Calculations on the clean RuAl(110) surface with an adsorbed Al_4 cluster (most stable isomer lying flat on the surface) with DFT (PBEsol) yield a shortest Al-Al distance within the cluster of 2.78 Å, a shortest distance to a surface Ru atom of 2.38 Å, a net Bader charge on the cluster of 3.42 e, a net Hirshfeld spin moment on the cluster of 0.0 μB and an adhesion energy against the free cluster frozen in this shape (positive if bound) of 12.61 eV. Calculations on Al_4/1T-HfS2 (monolayer) (minimum-energy piled-up or vertical arrangement) with r2SCAN+rVV10 yield a shortest Al-Al distance within the cluster of 2.73 Å, a shortest distance to a surface S atom of 2.44 Å, a net Bader charge on the cluster of 3.63 e, a net Hirshfeld spin moment on the cluster of 0.0 μB and an adhesion energy against the free cluster frozen in this shape (positive if bound) of 3.92 eV. Calculations on a 6-atom Al cluster on hydroxylated monoclinic HfO2(-111), with 2.3 terminal OH and 2.3 bridging OH per nm² (minimum-energy piled-up or vertical arrangement) with r2SCAN+rVV10 yield a shortest Al-Al distance within the cluster of 2.47 Å, a shortest distance to a surface O atom of 1.84 Å, a net Hirshfeld spin moment on the cluster of 0.0 μB and an adhesion energy against the free cluster frozen in this shape (positive if bound) of 5.76 eV.